DFT results

Crystal & Space group & Functional & Result \\
\hline
Ni3 Pb4 Sc4 & R3 & DFT (r2SCAN) & density 7.94 g/cm³; cohesive energy 3.95 eV/atom; states at Fermi level 0.61 per eV per atom \\
CsTaTe3 & P63/mmc & r2SCAN+rVV10 & density 6.50 g/cm³; energy above competing phases 12 meV/atom; cohesive energy 4.07 eV/atom; states at Fermi level 0.36 per eV per atom \\
Ag1 Au2 Cu1 & P4/mmm & DFT (r2SCAN) & density 14.72 g/cm³; energy above competing phases -2 meV/atom; cohesive energy 3.47 eV/atom; states at Fermi level 0.27 per eV per atom \\
Na3SbO4 & P2/c & DFT (r2SCAN) & density 4.37 g/cm³; energy above competing phases -96 meV/atom; cohesive energy 3.96 eV/atom \\